PBE gives the (11-20) surface plane of WC-type WN (thickness t = 10.0 Å) a density of states within about 0.2 eV of the Fermi energy of 0.471 states/eV per atom.
PBEsol gives the (001) surface plane of scheelite-type AgO4I (thickness t = 11.7 Å) (remark: doubtful) a WF of 7.11 eV.
As measured, Nb (Im-3m) has a mean surface energy of 2.21 J/m² (at melting point, in vacuum, zero creep). MEAM (force field) predicts that the (110) surface plane of bcc Nb (thickness t = 13.9 Å) has a surface energy γ of 2.27 J/m2.
PBE gives a (111)-oriented film of Cd3Nb (around 12 angstroms thick, outermost cadmium swapped out for zinc) a calculated band gap E_g of 0.00 eV.
PBE+D3(BJ) predicts that a two-dimensional crystal of α-SnO (2 ML) has a cleavage energy of 0.58 J/m2.
PBEsol predicts that Cd3Na2S4 (space group P-43m) has a V/N of 24.6 A^3/atom.
HSE06@PBE gives the (11-20) surface plane of InAlO3 (space group R3c) (thickness t = 10.4 Å) a conduction band minimum below the vacuum level of 4.65 eV.
PBEsol predicts that a substitutional cobalt impurity at the nickel site (CoNi) in gaspéite (NiCO3) (on 1 of 8 sublattice sites) has a total spin moment m_s of the cell of 1 Bohr magnetons and a maximum site-projected spin moment of 2.497 Bohr magnetons.
As measured, InP (F-43m) has a surface energy of 0.86 J/m² (single crystal, (110) face, indentation bend fracture). LDA (VWN) gives the (001) surface plane of B1 InP (thickness t = 10.9 Å) (remark: doubtful: it includes the strain energy of another functional's geometry) a surface energy γ of 0.52 J/m2.
PBE+D3(BJ) predicts that neutral antisite antimony on the tellurium sublattice (SbTe) (next to 3 Bi) in BiSbTe3 (space group R3m) (35 atoms/cell) has a calculated gap between the highest occupied and lowest unoccupied levels of 0.000 eV.
PET-OMat-S (machine-learned potential) predicts that the (100) surface of BaNi2PAs (space group I4mm) (5.9 Å film) has a surface energy γ of 0.68 J/m2.
r2SCAN predicts that SnZr2SrBa2O9 (space group Cmmm) has a V/N of 14.4 A^3/atom.
PBE gives a substitutional boron impurity at the carbon site (BC) in Si2CGe (space group Pmn21) (12.5% B-doped) an a-axis lattice constant of 3.379 Å, a unit-cell edge length b of 6.346 Å, a lattice constant c of 5.694 Å, an avg. dopant–NN distance (4 neighbors) of 2.036 Å and a ΔV/V (per-atom volumes) of 1.588 %.
PET-OMat-S (machine-learned potential) predicts that Al6PtNiCo2Rh2 (space group Imm2) has a polycrystalline shear modulus in the Voigt-Reuss-Hill approximation of 44.84 GPa, a Young's modulus (Voigt–Reuss–Hill average) of 123.8 GPa, a frequency of the highest optical mode at Γ in the computed cell of 360.2 1/cm, an energy relative to the composition-weighted average of RhCoNiAl3 and RhCoPtAl3 in their Immm forms of 5.316 meV per atom, a Voigt-Reuss-Hill Poisson ratio ν_VRH of 0.381 and a speed of sound (longitudinal, polycrystalline) of 5.428 km/s.
r2SCAN gives a neutral C interstitial in A15 Nb3Sn (space group Pm-3n) (32-atom cell, Sn-rich) (remark: doubtful: it includes the strain energy of another functional's geometry) an E_f of 1.16 eV.
PET-MAD-S 1.6 (machine-learned potential) predicts that As substituting for Se (site 1 of 2) in Cd3S2Se (space group P3m1) (1 in 6) has a substitution energy E_sub of 2.00 eV.